Simulation summary

amorphous InGaZnO4 (cooled at 270 K/ps), Ga atom (bonded to 4 O; 3.12 Å from the defect) at an O vacancy holding two H (charge 0; as two H on metals; the missing O was bonded to 2 In and 2 Zn; nearest metals Zn at 1.8 Å, Zn at 2.0 Å, In at 2.2 Å, Ga at 3.4 Å and Ga at 3.5 Å) by r2SCAN (remark: such values missed their lab check; a learned potential made the glass; includes a lasting rearrangement of the glass) -> nuclear quadrupole coupling constant C_Q of ⁷¹Ga 15.4 MHz, EFG asymmetry parameter η 0.50